Computed values

We ran r²SCAN+rVV10 on titanium-doped tetragonal-phase Hf0.5Zr0.5O2 (P42/nmc), doping level 6.25% of cation sites (epitaxially strained to the (111) plane of the polar phase at +1% biaxial strain, in its own lowest-energy orientation, single Hf15Zr15Ti2O64 SQS) (remark: not checked against measurements; the tetragonal cell is distorted, and is tetragonal only on average) and found that its direction-averaged optical permittivity is 4.98.
We ran r²SCAN on S substituting for Co at the coincidence interface of B20 CoSi(001) with Ru(0001) (energetically preferred site, coverage of one solute per 0.96 nm², surface cells matched 5:15, misorientation 11.6°, Ru in-plane strains 2.5% and -1.4%) (remark: an idealized interface, with no sites tried inside the Ru; the host has moments that may be an artifact; the interface was relaxed in a higher electronic state) and found that its smallest S-Co spacing around the S solute is 2.14 Å, its smallest S-Ru spacing around the S solute is 2.16 Å, its smallest S-Si spacing around the S solute is 2.30 Å, its Bader charge of solute S is -0.81 e and its atomic volume of the S solute (Voronoi) is 11.9 Å³.
When RuOF4 + N2H4 → RuO(NH2NH)F3 + HF (gas-phase protonolysis) is calculated with PW6B95-D3(BJ)//ωB97X-D3(BJ) (remark: the same calculation in ωB97M-V missed its lab check on transition metals' reaction enthalpies), the enthalpy change of the reaction at 298 K is -142.3 kJ mol⁻¹.
When CF2 adsorbed on bare cubic TaN(100), distorted (coverage 0.65 per nm², intact) is calculated with rev-vdW-DF2 (remark: the same calculation in r2SCAN+rVV10 missed its lab check; the thin slab distorts; the surface is metastable, as it has a lower form; at best metastable, as a reacted form is lower in r2SCAN+rVV10), the adsorption energy (negative if bound) is -2.26 eV.
When the reaction 1/2 Br2(g) → Br(surface) on Ru(0001) slab, initially bare, with Br surface coverage of 1.3 atoms per square nanometre (simulation cell with a 0.76 nm² cross-section parallel to the surface) is calculated with rev-vdW-DF2//r²SCAN+rVV10 (remark: r2SCAN+rVV10 missed its lab check), the coverage-averaged reaction energy, 0 → this coverage is -2.47 eV.
When an extra La atom in amorphous SiOₓ with x = 1.5 (charge +3, Fermi level at mid-gap, mean over cells' lowest sites) is calculated with PBEsol on r²SCAN geometries (remark: not checked against measurements; the glass is a bond-switching model; the glass settled further in some cells), the dissolution energy relative to bulk La is 2.14 eV and the dissolution energy with respect to a free La atom is -2.60 eV.
We ran PBE0-D3(BJ)//ωB97X-D3(BJ) on the splitting of a free IrH2Cl molecule into neutral IrH2 and Cl fragments (remark: not checked against measurements) and found that its BDE(0 K) is 3.42 eV.
We ran RPBE on r²SCAN+rVV10 geometries on one Ti atom on free-standing monolayer 1H-WSe2 with a vacancy of one W and three of its Se neighbours (cut from the upper face) (remark: not checked against measurements; assumes that the spin changes freely; leaving the opening costs more) and found that its penetration barrier from above, relative to the landing site is 0.02 eV and its activation energy for passing through the sheet from below, starting from the landing site is 0.00 eV.